Calculated properties

We ran r²SCAN+DMFT at 600 K with a fixed double counting on Cu3Ru4O12 in Im-3 (double counting: fixed, kelvin: 600) and found that its DMFT magnetic-ion character of the band-edge states (lesser of the two edge values, 0 if there is no gap or a broad band defines it) is 0.00 %.

When triclinic Zn₁₅OsO₁₆ in P1, no. 1 is calculated with HSE, the computed VBM–CBM gap is 1.63 eV.

When orthorhombic LiBaYTe₃ in Cmcm, no. 63 is calculated with r²SCAN+rVV10, the mass per unit volume is 5.31 g/cc, the decomposition energy (negative if stable) is -19 meV per atom and the cohesive energy E_c is 4.35 eV atom⁻¹.

We ran r²SCAN+rVV10 on monoclinic VS₅ in C2/c, no. 15 (non-spin-polarized) and found that its formation energy is -0.42 eV atom⁻¹.

When triclinic CsSb₂S₄ in P-1, no. 2 is calculated with r²SCAN, the net spin moment is 0.00 μB per atom.

We ran r²SCAN on monoclinic Cu₂HgSnTeS₃ in Cm, no. 8 and found that its net spin moment is 0.00 μB per atom.

We ran r²SCAN on W4Ni2C in Fd-3m and found that its net spin moment is 0.00 μB per atom.

When orthorhombic KTb₂CuS₄ in Cmcm, no. 63 is calculated with r²SCAN+rVV10, the formation energy is -1.95 eV atom⁻¹.